* Al4PAsSb2 [Amm2]: r²SCAN+rVV10 (remark: doubtful: it includes the strain energy of another functional's geometry) formation energy -0.39 eV per atom
* Li2TiF6 [P-31m]: DFT (PBEsol) formation energy -3.26 eV per atom
* Ba4Pt8As3P [C222]: HSE06 hybrid DFT formation energy -0.99 eV per atom
* ZrPdIn5 [P4/mmm]: TM (remark: doubtful: it includes the strain energy of another functional's geometry) formation energy -0.32 eV per atom
* Pd2Au3CuSn6 [C2/m]: HSE06 hybrid DFT (remark: doubtful: it includes the strain energy of another functional's geometry) formation energy -0.30 eV per atom
* Pd4Te [Fdd2]: r2SCAN meta-GGA formation energy -0.19 eV per atom
* Zn2Ga2Al3 [C2/m]: r²SCAN+SOC formation energy 0.07 eV per atom
* lanthanum monosilicide (LaSi) [Cmcm]: r²SCAN+D3(BJ) formation energy -0.83 eV per atom [measured: LaSi (Pnma): formation enthalpy -130 kJ/mol (298 K)]
* Mg4GaSn5 [P4/mmm]: PET-OMat-S (machine-learned potential) formation energy -0.09 eV per atom
* HfZrN2 [Pmmn]: DFT (PBEsol) formation energy -1.98 eV per atom
* Sr2Cu3S4O [Imm2]: DFT-LDA formation energy -1.18 eV per atom
* BaZnSe2 [P42/m]: r²SCAN+SOC (remark: doubtful: it includes the strain energy of another functional's geometry) formation energy -1.51 eV per atom
* Ca2MnV2O8 [C2/m]: DFT (PBEsol) formation energy -2.58 eV per atom
* Au5Cu6Zn [Immm]: AM05 (remark: doubtful: it includes the strain energy of another functional's geometry) formation energy -0.05 eV per atom
* KNaPdS2 [Cmc21]: PET-OMAD-S (machine-learned potential) formation energy -0.90 eV per atom
* Cd3Hg4STe6 [Cm]: r2SCAN meta-GGA formation energy -0.36 eV per atom
* Zr3CoRh2Cu3Si6 [F222]: MACE-MPA-0 (machine-learned potential) formation energy -0.71 eV per atom
* Ta4V4Fe3Co [P4/nbm]: HSE06 hybrid DFT (remark: doubtful: the cell isn't fully relaxed) formation energy 0.35 eV per atom
* PdNi5Te4Se4 [Imm2]: HSE06 hybrid DFT (remark: doubtful: it includes the strain energy of another functional's geometry) formation energy -0.31 eV per atom
* Pt4Zn2CdAl [Amm2]: r²SCAN+SOC (remark: doubtful: it includes the strain energy of another functional's geometry) formation energy -0.61 eV per atom
* InAl2PSb2 [P3m1]: DFT-LDA formation energy -0.17 eV per atom
* K3Ag3SbAs [R3m]: vdW-DF3-opt2 formation energy -0.36 eV per atom
* Ti4Fe [I4/m]: r²SCAN+rVV10 formation energy -0.06 eV per atom
* Ca6NiAs2 [P-62m]: r²SCAN+rVV10 (remark: doubtful: it includes the strain energy of another functional's geometry) formation energy -0.72 eV per atom
* TiRhCu [Cmcm]: rMS-RPBEl (remark: doubtful: it includes the strain energy of another functional's geometry) formation energy -0.46 eV per atom
* Mg4RhPd2Au [R-3m]: MS-B86bl (remark: doubtful: it includes the strain energy of another functional's geometry) formation energy -0.63 eV per atom
* TaPtZn2 [P4mm]: vdW-DF3-opt1 (remark: doubtful: it includes the strain energy of another functional's geometry) formation energy -0.33 eV per atom
* Cu4ZnCdO8 [F-43m]: SevenNet-l3i5 (machine-learned potential) formation energy -0.60 eV per atom
* Cd5Se2Te3 [Imm2]: r2SCAN meta-GGA formation energy -0.64 eV per atom
* Hf2PdSi2 [C2/m]: rev-vdW-DF2 (remark: doubtful: it includes the strain energy of another functional's geometry) formation energy -0.89 eV per atom
* L21 ScPd2Al: BLYP (remark: doubtful: it includes the strain energy of another functional's geometry) formation energy -0.93 eV per atom
* K3WS4 [I-43m]: WC (remark: doubtful: it includes the strain energy of another functional's geometry) formation energy -1.05 eV per atom